Calculated properties

Calculations on UOBr₂ (No. 8) with HSE06 yield a calculated layer band gap of 2.56 eV. Calculations on R-MnO₂ with r²SCAN + spin-orbit coupling yield an orbital moments (spins along c, Mn) of -0.014 μB and an orbital moments (spins along b, Mn) of -0.012 μB. With r²SCAN with HSE06 band edges, we obtain for an Oᵢ center in ZrCa₂O₄ (No. 55) (remark: further charges may be stable) a transition level above valence band (0/-2) of 2.25 eV and a transition level below conduction band (0/-2) of 3.22 eV. Calculations on S on N's site in La3BO3N2 (Pnma) (site 4c at 0.23 0.25 0.53, in the growth that favours it most) with r²SCAN with HSE06 band edges (remark: further charges may be stable) yield a formation energy with Fermi level in mid gap of 1.62 eV. With r2SCAN, we obtain for Zn₄Mg₄La₃ (No. 71) a field gradient Vzz (Mg) of -0.78 ×10²¹ V/m², a field gradient's asymmetry (Mg) of 0.15, a quadrupole coupling size (Mg) of 3.74 MHz and a highest NQR line (Mg) of 1.12 MHz. Calculations on CrGaO₃ (No. 15) with r²SCAN + spin-orbit coupling yield a magnetic anisotropy constant of 0.025 MJ/m³ and a magnetic anisotropy energy of 0.0083 meV per magnetic atom. With r²SCAN + spin-orbit coupling, we obtain for Mn₂HfGe₂ (No. 139) a magnetic anisotropy constant of 0.77 MJ/m³, a magnetic anisotropy energy of 0.18 meV per magnetic atom, a magnetic anisotropy field of 2.6 T, a magnetic hardness parameter of 1.31 and a bound on the energy product of 112 kJ/m³. Calculations on interstitial K in KScO2 (R-3m) (in the growth that favours it most) with r²SCAN with HSE06 band edges (remark: further charges may be stable) yield a formation energy with Fermi level in mid gap of 3.51 eV. Calculations on ordered MnCoPdGa₀.₅Al₀.₅ (No. 115) with r²SCAN + spin-orbit coupling yield an orbital moments (spins along c, Pd) of 0.015 μB and an orbital moments (spins along a, Pd) of 0.015 μB. With r2SCAN, we obtain for Ga₂ZnPtCa (No. 44) a field gradient Vzz (Pt) of -8.61 ×10²¹ V/m² and a field gradient's asymmetry (Pt) of 0.48. With r2SCAN, we obtain for the 193Ir Mössbauer spectrum of GaIr (No. 198) a quadrupole splitting (Ir) of 2.25 mm/s, a field gradient Vzz (Ir) of 14.6 ×10²¹ V/m² and a field gradient's asymmetry (Ir) of 0.00. With r2SCAN, we obtain for Zn₂Au₄Ni (No. 139) a field gradient Vzz (Au) of -21.2 ×10²¹ V/m² and a field gradient's asymmetry (Au) of 0.92. Calculations on a Baᵢ center in Zr₇Ba₂O₁₆ (No. 148) (at the chemical potential limit most favorable to the defect) with r²SCAN with HSE06 band edges (remark: further charges may be stable) yield a formation energy with Fermi level in mid gap of 3.66 eV. Calculations on F on O's site next to Si on Al's site in rhombohedral LaAlO3 (R-3c) with HSE06 (remark: at or just beyond a band edge in HSE06) yield a transition level above valence band (+2/0) of 5.65 eV and a transition level below conduction band (+2/0) of -0.18 eV. Calculations on Au₂Co₃Ta₂ (No. 166) with r2SCAN yield a field gradient Vzz (Au) of -8.37 ×10²¹ V/m² and a field gradient's asymmetry (Au) of 0.00. With r2SCAN, we obtain for Mo₂Cu₃O₉ (No. 2) (temp. 300 K) a lattice thermal conductivity within one 100 nm grain (a) of 1.4 W/(m K), a lattice thermal conductivity within one 100 nm grain (b) of 0.71 W/(m K) and a lattice thermal conductivity within one 100 nm grain (c) of 1.4 W/(m K). With r2SCAN, we obtain for C₄H₈Cl₃MnN (No. 36) a Curie Weiss temperature of -107 K. Calculations on a tetragonal silver gallium selenide (101)/chalcopyrite magnesium germanium arsenide (101) junction, coincidence cell 2 with r²SCAN+rVV10 yield a work of separation of 0.74 J/m² and an interface dipole of 0.54 eV. With r2SCAN, we obtain for AuMnAsO (No. 129) a quadrupole coupling size (Au) of 52.0 MHz and a highest NQR line (Au) of 26.0 MHz. With r²SCAN+rVV10 with HSE06 band edges, we obtain for R-3m Bi2Te2Se(0001) on Pmn21 Ag3AsS4(010) (remark: this method missed its lab check) a conduction offset (film less substrate) of -0.93 eV. Calculations on TaNi2Ir (Cmcm) with r2SCAN yield a field gradient's asymmetry (Ta) of 0.11. With r2SCAN, we obtain for Al₃V₄ (No. 139) an energy above hull of 93 meV/atom. Calculations on a cubic carbon(110)/cubic ScPtSb(110) junction with r²SCAN+rVV10 yield a work of separation of 2.54 J/m² and an interface dipole of 1.83 eV. Calculations on the 197Au Mössbauer spectrum of Al₂ZnAu₂Y (No. 164) with r2SCAN yield a quadrupole splitting (Au) of 1.19 mm/s, a field gradient Vzz (Au) of 11.2 ×10²¹ V/m² and a field gradient's asymmetry (Au) of 0.00.